Simulation summary

Nb14RuPt (Cmmm) was studied in DFT-r2SCAN, where its average Bader charge of Nb equals 0.22 e, its average Bader charge of Ru equals -1.28 e and its average Bader charge of Pt equals -1.77 e. CaCoN$_3$ (C2/m) was studied in DFT-r2SCAN, where its m$_e$* at 5° from a equals 4.2 mₑ, its electron effective mass along the b axis equals 12 mₑ and its electron effective mass m$_e$* at 5° from the (001) normal equals 34 mₑ. Within r2SCAN+rVV10, K6TaAs4 (P63mc) is found to have a magnetization of 0.031 T and a Fermi-level spin polarization of -99 %. GaScZr$_2$ (P4/mmm) was studied in DFT-r2SCAN, where its optical dielectric constant (real part, 633 nm) equals -11 and its ε$_2$ at 633 nm equals 26. Within DFT-r2SCAN, GaLa$_3$Zn$_2$ (Cmmm) is found to have an unscreened Drude ħω_p of 3.59 eV, a smallest principal value of unscreened ħω_p of 3.16 eV, a lowest plasmon energy of 12.05 eV, a plasmonic FOM (−Re ε/Im ε) at 633 nm of 0.22, a solar energy absorption of an opaque layer of 38 % and a daylight transmittance of a 10 nm film of 21 %. Au$_2$Bi$_2$Sr$_3$ (C2/m) was studied in r2SCAN+rVV10, where its λ$_{dip}$ (reflectance) equals 660 nm and its R at the reflectance dip equals 33 %. C$_2$Cs$_2$MoO$_4$S$_5$ (Pna2$_1$) was studied in DFT-r2SCAN, where its n(O 2p) per atom summed over filled states equals 4.6, its band center ε_2p − E$_{VBM}$ of occupied O states equals -4.57 eV, its n(S 3p) per atom summed over filled states equals 4.2 and its band center ε_3p − E$_{VBM}$ of occupied S states equals -2.99 eV. Within DFT-HSE06, Bi$_2$MnS$_4$ (Fd$\bar{3}$m) is found to have a calculated band gap E$_g$ of 2.22 eV.